When the point defect C<sub>Cd</sub> in CdMg<sub>3</sub>Te<sub>4</sub> (space group P-43m) (atomically ordered alloy) is calculated with HSE06, the C–Te nearest-neighbour bond length for charge +2 is 2.25 Å, the C dopant offset from the lattice site at q = +2 is 0.04 Å, the C–Te nearest-neighbour bond length for charge +1 is 2.34 Å, the C dopant offset from the lattice site at q = +1 is 0.03 Å, the C–Te nearest-neighbour bond length for charge -1 is 2.15 Å and the C dopant offset from the lattice site at q = -1 is 1.87 Å.